Computed values

Task: estimate the dielectric-dependent range-separated hybrid r2SCAN result for C on Se's site in free-standing monolayer WSe2 (2H) under 2% biaxial compression (remark: such values missed their lab check).
Answer: charge-state transition level (-/0) referenced to the VBM 1.43 eV, charge-state transition level (-/0) under the CBM 1.24 eV, ε(0/-1) vs. vacuum -4.27 eV, charge-state transition level (2-/-) referenced to the VBM 2.67 eV, charge-state transition level (2-/-) under the CBM 0.00 eV and ε(-1/-2) vs. vacuum -3.03 eV

Task: estimate the r2SCAN result for a vacancy on the Si sublattice paired with F replacing C (V_{Si}–F_{C}) in 4H-SiC in No. 186 (on the hexagonal site of Si and the quasi-cubic site of C, net spin 1 μB at charge -2 and 0 μB at charge -3, in a metastable form at charge -3) (remark: this method missed its lab check).
Answer: charge-state transition level (3-/2-) referenced to the VBM 2.50 eV and charge-state transition level (3-/2-) under the CBM 0.10 eV

Q: What does DD-RSH-CAM give for H replacing O (H_{O}) in sapphire (Al₂O₃) (remark: the carriers may be the host's own; a charge may not be stable; the host's gap may be too wide; this method missed its lab check)?
A: The charge-state transition level (0/+) referenced to the VBM is 8.35 eV, the charge-state transition level (0/+) under the CBM is 1.63 eV, the charge-state transition level (-/0) referenced to the VBM is 8.42 eV and the charge-state transition level (-/0) under the CBM is 1.56 eV.

Q: What does DD-r2SCAN give for interstitial Ti (Tiᵢ) in monoclinic HfO₂ in No. 14 (net spin 0 μB at charge +4 and 1 μB at charge +3)?
A: The charge-state transition level (3+/4+) referenced to the VBM is 2.53 eV and the charge-state transition level (3+/4+) under the CBM is 4.05 eV.

Q: What does DD-r2SCAN give for interstitial C paired with substitutional Ga (Cᵢ–Ga_{Si}) in c-Si (net spin 1 μB at charge 0 and 0 μB at charge -1, in a metastable form at charge -1)?
A: The charge-state transition level (-/0) referenced to the VBM is 1.03 eV and the charge-state transition level (-/0) under the CBM is 0.12 eV.

Task: estimate the DD-RSH-CAM result for interstitial Ti (Tiᵢ) in B₄C in No. 8 (remark: a lower state may be missing; less sure for a partly filled d or f shell; this method missed its lab check).
Answer: charge-state transition level (2+/3+) referenced to the VBM 0.66 eV, charge-state transition level (2+/3+) under the CBM 3.36 eV, charge-state transition level (+/2+) referenced to the VBM 1.38 eV, charge-state transition level (+/2+) under the CBM 2.64 eV, charge-state transition level (0/+) referenced to the VBM 2.05 eV and charge-state transition level (0/+) under the CBM 1.96 eV

Q: What does HSE06 give for interstitial Ar (Arᵢ) in rock-salt MgO (remark: the carriers may be the host's own; a lower state may be missing; the host's gap may be too narrow; the guest may have taken a host atom's site; this method missed its lab check)?
A: The charge-state transition level (0/2+) referenced to the VBM is 3.19 eV and the charge-state transition level (0/2+) under the CBM is 3.35 eV.

Task: estimate the G₀W₀@r2SCAN + r2SCAN relaxation energies result for interstitial Cr (Crᵢ) in cubic BP (remark: a lower state may be missing; less sure for a partly filled d or f shell; not converged with the cell's size; not checked against measurements).
Answer: charge-state transition level (0/+) referenced to the VBM 0.83 eV

Q: What does HISS give for interstitial Ir in beta-Si3N4 in P63/m (net spin 1 μB at charge -2 and 0 μB at charge -3, in a metastable form at charge -2) (remark: one charge is never the lowest (negative U); this method missed its lab check)?
A: The charge-state transition level (3-/2-) referenced to the VBM is 4.52 eV and the charge-state transition level (3-/2-) under the CBM is 2.11 eV.

Q: What does r2SCAN+rVV10 + SOC give for Nb on W's site in free-standing monolayer WSi2N4 (remark: a carrier spreads over the cell; such values missed their lab check)?
A: The charge-state transition level (-/0) referenced to the VBM is 0.45 eV, the charge-state transition level (-/0) under the CBM is 1.78 eV and the ε(0/-1) vs. vacuum is -4.76 eV.

Task: estimate the DD-RSH-CAM result for Ga replacing Zr (Ga_{Zr}) in Pb₂ZrTiO₆ (lead zirconium titanium oxide) in No. 160 (remark: this method missed its lab check).
Answer: charge-state transition level (-/+) referenced to the VBM 0.59 eV and charge-state transition level (-/+) under the CBM 3.79 eV

Task: estimate the dielectric-dependent range-separated hybrid r2SCAN result for carbon substituting for sulfur in a free-standing black-phosphorus-like puckered SnS monolayer (remark: such values missed their lab check).
Answer: charge-state transition level (0/+) referenced to the VBM 0.82 eV, charge-state transition level (0/+) under the CBM 2.26 eV, ε(+1/0) vs. vacuum -4.85 eV, charge-state transition level (-/0) referenced to the VBM 1.76 eV, charge-state transition level (-/0) under the CBM 1.33 eV and ε(0/-1) vs. vacuum -3.92 eV

Task: estimate the DD-RSH-CAM result for interstitial B in GaAl7N8 in Cm (an ordered alloy) (remark: a lower state may be missing; this method missed its lab check).
Answer: charge-state transition level (-/0) referenced to the VBM 4.58 eV and charge-state transition level (-/0) under the CBM 1.41 eV

Q: What does DD-r2SCAN give for a vacancy on the Ga sublattice paired with Ge replacing Ga (V_{Ga}–Ge_{Ga}) in wurtzite GaN in No. 186 (in its lowest form at each charge) (remark: not checked against measurements)?
A: The charge-state transition level (2-/-) referenced to the VBM is 2.20 eV, the dε(-1/-2)/dP, referenced to the VBM is 5 meV/GPa and the ∂(E_CBM − ε(-1/-2))/∂P is 33 meV/GPa.

Task: estimate the r2SCAN+rVV10 result for N on As's site in free-standing monolayer arsenene (buckled honeycomb) (remark: depends on the cell's size; such values missed their lab check).
Answer: charge-state transition level (-/0) referenced to the VBM 2.09 eV, charge-state transition level (-/0) under the CBM -0.17 eV and ε(0/-1) vs. vacuum -3.58 eV

Q: What does HSE06 give for Ru on Ge's site in α-GeSe in Pnma (remark: less sure for a partly filled d or f shell; a charge may not be stable)?
A: The charge-state transition level (-/0) referenced to the VBM is 1.00 eV, the charge-state transition level (-/0) under the CBM is 0.37 eV, the charge-state transition level (2-/-) referenced to the VBM is 1.11 eV and the charge-state transition level (2-/-) under the CBM is 0.25 eV.

Task: estimate the HSE06 + a hydrogenic model with r2SCAN's band mass result for interstitial H (Hᵢ) in anatase TiO₂ (remark: the host's gap is unsure).
Answer: charge-state transition level (0/+) referenced to the VBM 3.68 eV and charge-state transition level (0/+) under the CBM 0.00 eV

Task: estimate the r2SCAN result for interstitial H paired with Li replacing Al (Hᵢ–Li_{Al}) in wurtzite AlN in No. 186 (in its lowest form at each charge) (remark: the spin is unsure; not checked against measurements).
Answer: charge-state transition level (0/+) referenced to the VBM 0.09 eV, dε(+1/0)/dP, referenced to the VBM -5 meV/GPa and ∂(E_CBM − ε(+1/0))/∂P 47 meV/GPa

Q: What does HSE06 give for Al adatom defect on a suspended 1T-ZrS₂ monolayer (remark: such values missed their lab check)?
A: The charge-state transition level (+/2+) referenced to the VBM is 1.06 eV, the charge-state transition level (+/2+) under the CBM is 1.00 eV and the ε(+2/+1) vs. vacuum is -6.05 eV.

Task: estimate the r2SCAN result for O at an interstitial site in amorphous In-Zn oxide (In:Zn = 1:1 at. ratio) (at a site where it rests at charge 0 as a peroxide ion, with O bonded to Zn at 2.12 Å, In at 2.19 Å, and O bonded to In at 2.25 Å, In at 2.34 Å, In at 2.55 Å) (remark: a learned potential made the glass; not checked against measurements, and a related check on crystals missed; one site in one model; includes a lasting rearrangement of the glass).
Answer: charge-state transition level (2-/0) referenced to the VBM 0.71 eV

Q: What does dielectric-dependent range-separated hybrid r2SCAN give for Si on W's site in free-standing monolayer 2H-WS2 (remark: such values missed their lab check)?
A: The charge-state transition level (2-/-) referenced to the VBM is 2.43 eV, the charge-state transition level (2-/-) under the CBM is 0.50 eV and the ε(-1/-2) vs. vacuum is -4.00 eV.

Task: estimate the DD-r2SCAN result for a vacancy on the As sublattice paired with Cu replacing Ga (V_{As}–Cu_{Ga}) in zinc-blende GaAs in No. 216 (in its lowest form at each charge).
Answer: charge-state transition level (-/+) referenced to the VBM 0.46 eV, dε(+1/-1)/dP, referenced to the VBM -87 meV/GPa and ∂(E_CBM − ε(+1/-1))/∂P 201 meV/GPa

Q: What does DD-RSH-CAM give for Er on Ge's site in GeSi3 in P-4m2 (an ordered alloy) (remark: may be too deep; a charge may not be stable; a less sure level; this method missed its lab check; 4f levels left out)?
A: The charge-state transition level (0/+) referenced to the VBM is 0.23 eV and the charge-state transition level (0/+) under the CBM is 0.66 eV.

Task: estimate the r2SCAN+rVV10 + SOC result for substrate-free 1L h-BN with one adsorbed Sb atom (remark: such values missed their lab check).
Answer: charge-state transition level (0/+) referenced to the VBM 0.08 eV, ε(+1/0) vs. vacuum -5.96 eV, charge-state transition level (-/0) referenced to the VBM 4.21 eV and ε(0/-1) vs. vacuum -1.83 eV